Calculated properties

| Compound | Symmetry | System | Method | Remark | Result |
|---|---|---|---|---|---|
| an adatom of N on free-standing monolayer 2H-MoS2 | - | - | r2SCAN+rVV10 | the same atoms are lower as another defect; such values missed their lab check | (+/0) charge transition level above the VBM 0.17 eV; donor ionization energy (+/0) 1.60 eV; CTL (+1/0) w.r.t. vacuum -5.99 eV; acceptor ionization energy (0/−) 1.24 eV; (0/−) charge transition level below the CBM 0.52 eV; CTL (0/-1) w.r.t. vacuum -4.92 eV |
| monoclinic zirconium oxide | P2₁/c, no. 14 | Sb_Zr defect, in its lowest form at each charge | DD-r2SCAN | not checked against measurements | (+/−) charge transition level above the VBM 3.72 eV; pressure dependence of the (+1/-1) level above E_V, d(E_T − E_V)/dP 37 meV/GPa; pressure coefficient of the (+1/-1) transition level relative to the conduction band, as depth below the CBM -35 meV/GPa |
| GaAl₇N₈ | Cm, no. 8 | Mg_Al defect, an ordered alloy, on the 2a site with 4 N neighbours at a mean 1.90 Å | r2SCAN with HSE06 band edges + a polaron self-interaction correction | may be too deep; the host's gap may be too narrow; this method missed its lab check | acceptor ionization energy (0/−) 0.99 eV; (0/−) charge transition level below the CBM 4.24 eV |
| 4H-carborundum | P6₃mc, no. 186 | B_Si-V_Si associate, on the hexagonal site of Si and the hexagonal site of Si, net spin 1 μB at charge 0 and 0 μB at charge -1 | DD-r2SCAN | the same atoms are lower as another defect; may be a broken-symmetry spin state; the spin is unsure | acceptor ionization energy (0/−) 1.03 eV; (0/−) charge transition level below the CBM 2.47 eV |
| monoclinic HfO2 | P21/c | Si on Hf's site next to interstitial N, in its lowest form at each charge | hybrid DFT (HSE06) | not checked against measurements | (2+/+) charge transition level above the VBM 2.35 eV; pressure dependence of the (+2/+1) level above E_V, d(E_T − E_V)/dP -6 meV/GPa; pressure coefficient of the (+2/+1) transition level relative to the conduction band, as depth below the CBM 6 meV/GPa |
| wurtzite aluminium nitride | - | Sn_Al defect, in its lowest form at each charge | hybrid DFT (HSE06) | not checked against measurements | (+/−) charge transition level above the VBM 4.52 eV; pressure dependence of the (+1/-1) level above E_V, d(E_T − E_V)/dP 21 meV/GPa; pressure coefficient of the (+1/-1) transition level relative to the conduction band, as depth below the CBM 23 meV/GPa |
| 2H-WSe2 | P63/mmc | Cr on W's site | hybrid DFT (HSE06) | less sure for a partly filled d or f shell; this method missed its lab check | acceptor ionization energy (0/−) 0.96 eV; (0/−) charge transition level below the CBM 0.55 eV |
| Zn on Sn's site in free-standing monolayer SnSe (puckered) | - | - | r2SCAN+rVV10 | such values missed their lab check | (0/2−) charge transition level above the VBM 1.47 eV; (0/2−) charge transition level below the CBM -0.08 eV; CTL (0/-2) w.r.t. vacuum -3.18 eV |
| β-trisilicon tetranitride | - | Re_Si defect, in its lowest form at each charge | hybrid DFT (HSE06) | not checked against measurements | acceptor ionization energy (0/−) 3.47 eV; pressure dependence of the (0/-1) level above E_V, d(E_T − E_V)/dP 4 meV/GPa; pressure coefficient of the (0/-1) transition level relative to the conduction band, as depth below the CBM 10 meV/GPa |
| diamond-cubic germanium | Fd3̄m, no. 227 | V_Ge defect, net spin 1 μB at charge -3 and 0 μB at charge -4 | HISS | this method missed its lab check | (3−/4−) charge transition level above the VBM 0.94 eV; (3−/4−) charge transition level below the CBM 0.12 eV |
| alpha-quartz silicon dioxide | - | Ptᵢ defect, net spin 0 μB at charge +2 and 1 μB at charge +1 | hybrid DFT (HSE06) | - | (2+/+) charge transition level above the VBM 1.92 eV; (2+/+) charge transition level below the CBM 5.90 eV |
| β-gallia | - | Nᵢ defect, in its lowest form at each charge | hybrid DFT (HSE06) | not checked against measurements | acceptor ionization energy (0/−) 2.74 eV; pressure dependence of the (0/-1) level above E_V, d(E_T − E_V)/dP -11 meV/GPa; pressure coefficient of the (0/-1) transition level relative to the conduction band, as depth below the CBM 57 meV/GPa |
| free-standing TiS₃ monolayer with Re at the Ti site | - | - | dielectric-dependent range-separated hybrid r2SCAN | a shallow level, mostly set by the cell's size; depends on the cell's size; such values missed their lab check | (+/0) charge transition level above the VBM 0.92 eV; donor ionization energy (+/0) 0.58 eV; CTL (+1/0) w.r.t. vacuum -5.11 eV |
| an adatom of Ge on free-standing monolayer 2H-WS2 | - | - | rev-vdW-DF2 | such values missed their lab check | (2+/+) charge transition level above the VBM -0.25 eV; (2+/+) charge transition level below the CBM 2.11 eV; CTL (+2/+1) w.r.t. vacuum -6.18 eV; (+/0) charge transition level above the VBM 0.68 eV; donor ionization energy (+/0) 1.19 eV; CTL (+1/0) w.r.t. vacuum -5.25 eV |
| alpha-aluminium oxide | R3̄c, no. 167 | In_Al defect | G0W0 from r2SCAN + r2SCAN relaxation energies | the host's gap may be too narrow; not converged with the cell's size; not checked against measurements | (0/2−) charge transition level above the VBM 8.32 eV |
| a vacancy of Mo beside an adatom of H in free-standing monolayer 2H-MoSe2 | - | - | hybrid DFT (HSE06) | such values missed their lab check | (+/0) charge transition level above the VBM 0.20 eV; donor ionization energy (+/0) 1.78 eV; CTL (+1/0) w.r.t. vacuum -5.52 eV; acceptor ionization energy (0/−) 1.09 eV; (0/−) charge transition level below the CBM 0.89 eV; CTL (0/-1) w.r.t. vacuum -4.63 eV |
| c-boron nitride | - | Sb_B defect | G0W0 from r2SCAN + r2SCAN relaxation energies | the host's gap may be too narrow; not converged with the cell's size; not checked against measurements | (+/0) charge transition level above the VBM 5.11 eV |
| indium gallium zinc oxide | P2/m, no. 10 | V_O-V_O associate, with its cations ordered, on the O site with 2 Ga + 2 Zn neighbours at a mean 1.99 Å and the O site with 2 Ga + 2 Zn neighbours at a mean 1.99 Å, net spin 1 μB at charge +1 and 0 μB at charge 0, in a metastable form at charge +1 | DFT (r2SCAN) | one charge is never the lowest (negative U); this method missed its lab check | (+/0) charge transition level above the VBM 1.28 eV; donor ionization energy (+/0) 0.51 eV |
| S_ad on the Se-terminated surface of free-standing monolayer WSSe (Janus 2H) | - | - | dielectric-dependent range-separated hybrid r2SCAN | the same atoms are lower as another defect; such values missed their lab check | acceptor ionization energy (0/−) 2.66 eV; (0/−) charge transition level below the CBM 0.11 eV; CTL (0/-1) w.r.t. vacuum -3.46 eV |
| Co atom at an interstitial site inside a suspended 1T-SnS₂ monolayer | - | - | dielectric-dependent range-separated hybrid r2SCAN | the same atoms are lower as another defect; a charge between them is left out, and may be lower; such values missed their lab check | (2+/0) charge transition level above the VBM 1.68 eV; (2+/0) charge transition level below the CBM 1.90 eV; CTL (+2/0) w.r.t. vacuum -6.34 eV |
| zinc-blende GeSi | - | Sr_Si defect | DD-RSH-CAM | not converged with the cell's size; a charge may not be stable | acceptor ionization energy (0/−) 0.59 eV; (0/−) charge transition level below the CBM 0.42 eV |
| Co adsorbed on free-standing single-layer 2H-MoTe₂ | - | - | dielectric-dependent range-separated hybrid r2SCAN | the same atoms are lower as another defect; such values missed their lab check | (+/0) charge transition level above the VBM 1.08 eV; donor ionization energy (+/0) 0.82 eV; CTL (+1/0) w.r.t. vacuum -4.31 eV |
| wurtzite gallium(III) nitride | - | Re_Ga defect, net spin 1 μB at charge +3 and 2 μB at charge +2 | DFT (r2SCAN) | this method missed its lab check | (3+/2+) charge transition level above the VBM 0.05 eV; (3+/2+) charge transition level below the CBM 2.31 eV |
| Dy2O3 | Ia-3 | W on Dy's site, on the 8a site with 6 O neighbours at a mean 2.28 Å | hybrid DFT (HSE06) | spin-orbit coupling matters here, and is left out; less sure for a partly filled d or f shell; the host's gap may be too narrow | (3+/2+) charge transition level above the VBM 2.71 eV; (3+/2+) charge transition level below the CBM 2.76 eV; (2+/+) charge transition level above the VBM 3.53 eV; (2+/+) charge transition level below the CBM 1.94 eV; (+/0) charge transition level above the VBM 4.13 eV; donor ionization energy (+/0) 1.34 eV |